When the recoil ejection of Si from the surface of bare NiSi(010), in the setting Pnma, whose b is the shortest axis (kick 25° from the outward normal at a random open azimuth to the Si atom, which has 4 Si-Ni and 1 Si-Si bonds to the surface and lies 0.01 Å below the highest atom, 1.13 nm² cell at 0 K, one trajectory after a recoil of 9.137 eV) is calculated with r2SCAN molecular dynamics, the rise of the Si (at 8.03 fs) is 0.57 Å, the rise of the Si (at 15.21 fs) is 1.06 Å, the rise of the Si (at 22.84 fs) is 1.54 Å, the rise of the Si (at 31.05 fs) is 2.00 Å, the rise of the Si (at 41.58 fs) is 2.51 Å and the rise of the Si (at 54.81 fs) is 3.03 Å.